melt-quenched amorphous InGaZnO4 (quench rate 270 K/ps), O atom (bonded to 2 Ga and 1 Zn; 3.18 Å from the defect) at interstitial H (charge -1; as H on metal; nearest metals Ga at 1.6 Å, Zn at 2.3 Å, Zn at 2.5 Å, In at 3.1 Å and Ga at 3.1 Å); HSE06 on r²SCAN geometries (remark: such values missed their lab check; a learned potential made the glass; usually not the lowest form at this charge); C_Q (e²qQ/h) of ¹⁷O 5.52 MHz